Crystal, Case, Method, Remark, EA [eV]
Pb₃GeSSe₂Te, two-dimensional (2D) nanosheet, DFT (r2SCAN), doubtful, 3.3
InGa₅Te₆, "two-dimensional (2D) nanosheet, +2.4% biaxial strain in its plane", DFT (LDA), -, 3.9
CaHI, "two-dimensional (2D) nanosheet, on the lattice of CaHBr", r2SCAN+D3(BJ)-ATM+SOC, -, 2.5
SnSSe, two-dimensional (2D) nanosheet, HSE06@PBE, doubtful, 5.6
GaS, sheet, PBEsol+D3, -, 3.8
In₃GaSe₄, two-dimensional (2D) nanosheet, revPBE+D3, doubtful, 3.8
SnPtS₄, "two-dimensional (2D) nanosheet, on the lattice of SnPtSe4", DFT (r2SCAN), -, 5.0
WMoO6, sheet, DFT (r2SCAN), doubtful, 7.1
ZrNCl, two-dimensional (2D) nanosheet, DFT (PBEsol), -, 4.7
Mo₂SSe₃, "two-dimensional (2D) nanosheet, -0.75% biaxial strain in its plane", DFT (PBE), doubtful, 4.1
InGaSeTe, two-dimensional (2D) nanosheet, AM05, doubtful, 4.3
HfZrO₄, "two-dimensional (2D) nanosheet, +1% uniaxial strain in its plane, at right angles to a shortest lattice vector", DFT (PBE), -, 3.3